compound & space group & case & functional & remark & result \\
\hline
CH3CH2CH(a) → CH3CH2C(a) + H(a) on the Ru(10-11) facet & - & - & harmonic transition-state theory on r2SCAN+rVV10//rev-vdW-DF2 & the same calculation in rev-vdW-DF2 missed its lab check on barriers & log10 of the forward rate constant in s⁻¹ at 200 °C 11.6; log10 of the forward rate constant in s⁻¹ at 300 °C 11.9; log10 of the forward rate constant in s⁻¹ at 400 °C 12.1; log10 of the reverse rate coefficient in s⁻¹ per surface site at 300 °C, for unit coverages of the reacting species 2.2 \\
asymmetric 21.8° grain boundary (1 -5 3)/(1 -17 5) (Σ21) in fcc Ir & - & - & PBEsol + SOC + Landauer transport & the same calculation in r2SCAN missed its lab check & specific resistance (resistance × area) 0.517 fΩ m²; 1 − T̄ for electrons incident from the (1 -5 3) grain (T̄ = mean transmission probability) 50.1 %; 1 − T̄ for electrons incident from the (1 -17 5) grain (T̄ = mean transmission probability) 50.2 %; specific Landauer conductance (per unit area) 0.9698 ×10¹⁵ S/m² \\
an O vacancy in amorphous In-Ga-Zn oxide (In:Ga:Zn = 1:1:2) & - & 162-atom sample no. 7 & DD-PBE0 & a learned potential made the glass; not checked against measurements; corrected for the glass's own relaxation & E_m (long-range, from the deepest site), q = +2 1.49 eV \\
isolated neutral Se–Y diatomic system & - & lowest state found, impact parameter b = 0, vs. E_cm & scalar-relativistic LDA & not checked against measurements & minimum approach distance at an energy of 1 eV 1.797 Å; minimum approach distance at an energy of 3 eV 1.744 Å; minimum approach distance at an energy of 10 eV 1.614 Å; minimum approach distance at an energy of 30 eV 1.407 Å; minimum approach distance at an energy of 100 eV 1.121 Å; minimum approach distance at an energy of 300 eV 0.860 Å \\
the reaction 4 MoOCl3(g) → Mo(s) + 3 MoCl4(g) + 2 O2(g) & - & - & ωB97M-V with measured sublimation enthalpies & this method missed its lab check & reaction enthalpy at 298 K 7.99 eV \\
pristine copper (111) substrate & - & N atom (bonded to H, N and C) of intact adsorbed benzotriazole, areal coverage of 1.14 per square nanometer & r2SCAN ΔSCF on r2SCAN+rVV10 geometries & its lab check passed, but had no case like this & N 1s core-level binding energy (CLBE, Fermi-level reference, aligned to one measured peak) 401.04 eV \\
amorphous Si3N4 surface with 4.3 NH2 nm⁻² and 4.3 NH nm⁻² & - & reaction [C5HF6O2]* + Ru(EtCp)2 → EtCp* + [C5HF6O2]Ru(EtCp) (Ru(EtCp)2 = bis(ethylcyclopentadienyl)ruthenium) at a full inhibitor layer of hexafluoroacetylacetone (enol) (bound by Hhfac + NH2* → C5HO2F6* + NH3; 1.7 per nm²), A = 1.16 nm², P = 10 Pa & transition-state theory on rev-vdW-DF2//r2SCAN+rVV10 & not checked against measurements; from a constrained structure, not a true saddle; its edge-sharing tetrahedra may be unusually reactive; one patch of a glass that a learned potential made; the final products' energy is unknown; the slab has a lower form; with estimated vibrations & log10(net TOF / s⁻¹) at 150 °C, without competing reactions -55.5; log10(net TOF / s⁻¹) at 250 °C, without competing reactions -45.2; log10(net TOF / s⁻¹) at 350 °C, without competing reactions -38.1 \\
amorphous In-Ga-Zn oxide (In:Ga:Zn = 2:2:1) & - & Ga atom (bonded to 4 O; 2.63 Å from the defect) at interstitial H (charge -1; as a hydroxyl; nearest metals Ga at 2.6 Å, In at 2.6 Å, Ga at 2.6 Å, In at 2.7 Å and Ga at 3.1 Å) & LAK on r2SCAN geometries & such values missed their lab check; a learned potential made the glass; it may ionize in a larger cell; metals trap two of the electrons, and in HSE06 such forms are almost never as stable as charge +1 & ⁷¹Ga QCC (C_Q) -11.0 MHz \\
outward diffusion of F at the Al-terminated RuAl(100) surface & - & 1.4 F atoms/nm², from its most stable site up to 2.15 Å deep to that on the surface & rev-vdW-DF2 & not checked against measurements; only for the fall into a nearer minimum, so the whole way out may be far slower; the saddle leads to a state with a displaced host atom & rate prefactor ν at 300 °C 3.4e+12 s⁻¹ \\
a-InGaO (In:Ga = 1:1) & - & In atom (bonded to 6 O; 3.91 Å from the defect) at an O vacancy holding one H (charge +1; as H on metal; the missing O was bonded to 1 In and 3 Ga; nearest metals Ga at 1.8 Å, In at 2.0 Å, Ga at 2.5 Å, Ga at 2.7 Å and Ga at 3.0 Å) & LAK on r2SCAN geometries & such values missed their lab check, which had only other elements; a learned potential made the glass & ¹¹⁵In quadrupolar coupling constant C_Q 212 MHz \\
F overlayer of adatoms on Si-terminated CoSi2(111) & - & simulation cell of 1.12 nm² in the surface plane & r2SCAN+rVV10//rev-vdW-DF2 & not checked against measurements; the surface itself rearranges; lies above a mixture of thinner and denser layers in rev-vdW-DF2; the thin slab's top layer has slid & adlayer formation energy per adsorbate at 9.0/nm², with gas-phase F2 as the reference state -4.20 eV; adlayer formation energy per adsorbate at 9.9/nm², with gas-phase F2 as the reference state -4.13 eV; adlayer formation energy per adsorbate at 11.7/nm², with gas-phase F2 as the reference state -4.04 eV \\
anatase-phase TiO2 in which silicon replaces 1 of the titanium atoms in 8 formula units & - & pseudomorphic (001) layer, biaxial strain ε_∥ = +2%, P-42m, indexed on the ideal anatase cell with b ≥ a, one domain, constant-strain conditions at 0 K & DFT (PBEsol) & the same calculation in r2SCAN+rVV10 missed its lab check & average static permittivity ⟨ε_s⟩ 76.4; static ε_r perpendicular to the film surface 24.3; static dielectric constant ε_0 in the a direction 102; total (electronic + ionic) dielectric constant along b 102; static dielectric constant along c 24.3 \\
am-InGaZnO4 with a surface OH concentration of 6.9 per nm² & - & surface Ga atom (bonded to 5 O; 4.4 Å below the adsorbate-free surface's top heavy atom) beside the adsorbed product of the step O-AlMeCl* + H2O → O-AlCl(OH)* + CH4 (earlier: AlMe2Cl monomer binds at O-H and loses Me as CH4), areal coverage of 0.86 per square nanometer & HSE06 ΔSCF on r2SCAN+rVV10 geometries & its lab check passed, but had no case like this; one small patch, and a learned potential made the glass; the surface is metastable, as it has a lower form; its calibration, in a metal, may not carry over; the product may have lower forms & binding energy E_b of the gallium 2p3/2 level with respect to the vacuum level of the surface without adsorbates (calibrated to one measured line) 1122.14 eV \\
4H-SiC(0001), with one OH on each top Si atom & - & Cl atom (in ClMoO2; bonded to Mo) of the adsorbed product of the step O-H* + MoO2Cl2 → O-MoO2Cl* + HCl, coverage 1.02 per nm² & r2SCAN on r2SCAN+rVV10 geometries & an idealized termination; the product may have lower forms & Bader charge on Cl in the ground state -0.55 e; atoms-in-molecules (AIM) charge on Cl with the core vacancy present and its charge counted 0.11 e; Bader electron gain ΔN of the adsorbate in response to core ionization (overestimates the transferred charge) 0.22 \\
Li2Si & R-3m & r2SCAN structure & r2SCAN meta-GGA & - & product of bulk resistivity and electron mean free path for current along a, with constant mean free path 17.5 ×10⁻¹⁶ Ω m²; ρ₀λ product along c (constant mean free path approximation) 65.4 ×10⁻¹⁶ Ω m²; ρλ product (constant mean free path, from the direction-averaged conductivity) 23.1 ×10⁻¹⁶ Ω m² \\
an antiparallel bilayer of HfS2 sliding from AbC AcB to AbC BaC stacking & - & at +2% biaxial strain, sites lettered from the bottom, anions in capitals & DFT-LDA & not checked against measurements & single-layer 2D elastic constant C11 76.9 N/m; single-layer 2D elastic constant C12 10.2 N/m \\
layer of surface-bound NH2 on (010)-oriented NiSi with nickel–silicon termination (unit cell with b < a < c) & - & simulation cell of 1.16 nm² in the surface plane & r2SCAN+rVV10//rev-vdW-DF2 & not checked against measurements & average formation energy per adsorbate with respect to NH3 and H2 gases, 0.9 adsorbates/nm² -1.10 eV; average formation energy per adsorbate with respect to NH3 and H2 gases, 3.5 adsorbates/nm² -1.10 eV; average formation energy per adsorbate with respect to NH3 and H2 gases, 5.2 adsorbates/nm² -1.06 eV; average formation energy per adsorbate with respect to NH3 and H2 gases, 6.9 adsorbates/nm² -0.98 eV; average formation energy per adsorbate with respect to NH3 and H2 gases, 7.8 adsorbates/nm² -0.86 eV \\
co-substituted antipolar Pbca-ZrO2 with Ta at a cation fraction of 3.12% and N at an anion fraction of 1.56% & - & zero stress, one Zr31TaO63N special quasirandom structure (SQS) & r2SCAN+rVV10 & not checked against measurements & energy difference from the polar Pca2_1 phase, E − E(Pca2_1) -12.1 meV per formula unit \\
gaseous MoH(CO)3 & - & name: tricarbonylhydridomolybdenum & binary-encounter-Bethe (BEB) theory on Hartree-Fock orbitals with an ωB97M-V threshold & not checked against measurements; Hartree-Fock's electronic state may differ from DFT's & ⟨σ_ion v⟩ for Maxwellian electrons at kT_e = 2 eV 5.1e-16 m³/s; ⟨σ_ion v⟩ for Maxwellian electrons at kT_e = 3 eV 3.3e-15 m³/s; ⟨σ_ion v⟩ for Maxwellian electrons at kT_e = 5 eV 1.8e-14 m³/s; ⟨σ_ion v⟩ for Maxwellian electrons at kT_e = 10 eV 8.7e-14 m³/s \\
gas-phase dissociative electron attachment e⁻ + Si(CH2SiMe3)F3 → Si(CH2SiMe3)F2⁻ + F & - & - & B2GP-PLYP-D3(BJ)//ωB97X-D3(BJ) & not checked against measurements & thermochemical threshold at 0 K 5.35 eV \\
cubic rocksalt (B1) GaN doped with titanium on 18.8% of the cation sites, charge-balanced by vacancies on 6.25% of the cation sites & - & zero stress, one Ga36Ti9N48 special quasirandom structure (SQS) & DFT (PBEsol) & the same calculation in r2SCAN+rVV10 missed its lab check & total energy difference with respect to the wurtzite phase 454.1 meV per formula unit \\
the reaction Al(acac)Cl* → Al(acac)* + Cl* on Al/Ir-terminated IrAl(110) & - & acac: acetylacetonate & harmonic transition-state theory on r2SCAN+rVV10//rev-vdW-DF2 & the same calculation in rev-vdW-DF2 missed its lab check on barriers & log10 of the forward rate constant in s⁻¹ at 200 °C 5.6; log10 of the forward rate constant in s⁻¹ at 300 °C 7.3; log10 of the forward rate constant in s⁻¹ at 400 °C 8.5; log10 of the reverse rate coefficient in s⁻¹ per surface site at 300 °C, for unit coverages of the reacting species 9.6 \\
hexagonal La2O3 & P-3m1 & Sn_i center, lowest-energy state along the hop path & r2SCAN meta-GGA & not checked against measurements & minimum principal component of the elastic dipole tensor for q = 0 (positive = expansive) 19.0 eV; P_2 (q = 0), elastic dipole tensor eigenvalue with P_1 ≤ P_2 ≤ P_3 (positive for expansion) 29.5 eV; elastic dipole tensor, max. principal value (q = 0, > 0 for expansion) 34.8 eV \\
BAs & F-43m & in tension along [100], other stresses relaxed & r2SCAN meta-GGA & - & lateral strain ε_lat normal to the plane containing the load axis and [010] at 15% longitudinal tensile strain -1.4 %; lateral strain ε_lat normal to the plane containing the load axis and [010] at 17.5% longitudinal tensile strain -1.4 %; lateral strain ε_lat normal to the plane containing the load axis and [010] at 20% longitudinal tensile strain -1.3 %; lateral strain ε_lat normal to the plane containing the load axis and [010] at 22.5% longitudinal tensile strain -1.2 %; lateral strain ε_lat normal to the plane containing the load axis and [010] at 25% longitudinal tensile strain -1.1 %; lateral strain ε_lat normal to the plane containing the load axis and [010] at 27.5% longitudinal tensile strain -1.0 % \\
one additional C atom incorporated in an amorphous TiSi matrix & - & average over simulation cells & r2SCAN on a learned potential's geometries & a learned potential made the glass & mean hop length along the easiest endless path 1.3 Å \\
bare Ru(0001) as against amorphous SiO2 with 4.1 × 10¹⁴ OH/cm² & - & initial uptake of HfI4 after the inhibitor butanal (100 Pa; a layer with a one-molecule gap in each cell wherever it stays), gas-phase precursor at a pressure of 10 Pa & transition-state theory on rev-vdW-DF2//r2SCAN+rVV10 (no better than guessing on published processes) & this method missed its lab check on sticking probabilities; first steps on ideal surfaces, not a film's selectivity; one patch of a glass that a learned potential made; the reference surface relaxed to a lower form; the slab has a lower form; this approach missed its lab check on selectivity; uptake on Ru(0001) may be too high & lg of the substrate-to-substrate uptake rate ratio, Ru(0001) divided by SiO2, T = 150 °C 0.0; lg of the substrate-to-substrate uptake rate ratio, Ru(0001) divided by SiO2, T = 250 °C 0.0; lg of the substrate-to-substrate uptake rate ratio, Ru(0001) divided by SiO2, T = 350 °C 0.2 \\
gas-phase reaction [AlMe2(OtBu)]2 → 2 AlMe2(OtBu) & - & - & PBE0-D3(BJ) & not checked against measurements & 298 K dissociation enthalpy 260.6 kJ/mol; reaction entropy at 298 K and 1 bar 252 J/(mol K) \\
the gas-phase dissociative electron attachment e⁻ + ZrCl(OEt) → ZrCl⁻ + OEt & - & - & ωB97M-V//ωB97X-D3(BJ) & not checked against measurements; a ground state's spin is unsure; a structure keeps a stray imaginary mode & thermochemical threshold at 0 K 4.03 eV \\
isolated neutral Li–W diatomic system & - & lowest state identified, spin-unrestricted SCF & scalar-relativistic r2SCAN & - & net unpaired electron count at an internuclear distance of 0.125 Å 3; net unpaired electron count at an internuclear distance of 0.15 Å 3; net unpaired electron count at an internuclear distance of 0.2 Å 3; net unpaired electron count at an internuclear distance of 0.25 Å 3; net unpaired electron count at an internuclear distance of 0.3 Å 3; net unpaired electron count at an internuclear distance of 0.35 Å 3 \\
monoclinic HfO2 & P2_1/c & Cr_i center & r2SCAN meta-GGA & a lower state may be missing & number of unpaired electrons (q = -2) 2; Cr local moment for q = +5 (PAW sphere) 0.98 μ_B; Cr local moment for q = +4 (PAW sphere) 1.77 μ_B; Cr local moment for q = +3 (PAW sphere) 2.50 μ_B; Cr local moment for q = +2 (PAW sphere) 3.14 μ_B; Cr local moment for q = +1 (PAW sphere) 2.50 μ_B \\
gas-phase ion-pair process e⁻ + In(CF3)3 → In(CF3)2⁺ + CF3⁻ + e⁻ & - & - & ωB97M-V//ωB97X-D3(BJ) & not checked against measurements & thermochemical threshold at 0 K 8.34 eV \\
wurtzite AlN alloyed with La at 8.33% of the cation sites & - & zero stress, one Al44La4N48 special quasirandom structure (SQS) & r2SCAN+rVV10 & - & low-frequency dielectric constant for E ⊥ c, clamped cell 9.44; static dielectric constant parallel to c at constant strain, ε_∥^S 11.33 \\